DFT results

Within DFT-PBE, the (001) surface of PbCl2-type BaF2 (film thickness 12.0 Å) is found to have an electron affinity (EA) of 0.97 eV.
The (11-20) surface of InGa2P3 (P3m1) (7.9 Å film) was studied in DFT-r2SCAN, where its electron affinity (EA) equals 4.02 eV.
Experimentally, O2Zr (phase not stated) has an electron affinity of 2.5 eV. Within DFT-PBE, the (010) surface of monoclinic O2Zr (film thickness 5.2 Å) is found to have an electron affinity (EA) of 1.66 eV.
Experimentally, CuGaSe2 (I-42d) has an electron affinity of 4 eV. The (110) surface of chalcopyrite CuGaSe2 (I-42d) (film thickness 7.9 Å) was studied in r2SCAN+D3(BJ), where its electron affinity (EA) equals 3.85 eV.